{"compound": "YMgRh2IrZn", "space_group": "Cmc21", "method": "r²SCAN", "B0 [GPa]": 151}